First-principles data

methylated amorphous SiO2 with 2.8 × 10¹⁴ Si-CH3/cm² and 1.4 × 10¹⁴ OH/cm² (SiOCH model), reaction [C8H17O3P]H* + Ru(EtCp)2 → [C8H17O3P]Ru(EtCp)* + EtCpH (Ru(EtCp)2 = bis(ethylcyclopentadienyl)ruthenium) at a full inhibitor layer of octylphosphonic acid (bound by OctPO3H2 + OH* → PC8H18O3* + H2O; 0.7 per nm²), 1.45 nm² supercell / rev-vdW-DF2//r2SCAN+rVV10 (remark: not checked against measurements; an unconfirmed saddle; one patch of a glass that a learned potential made; the slab may have a lower form) / ΔE‡ relative to the separated reactants: 1.19 eV / E_a from the adsorbed state: 2.02 eV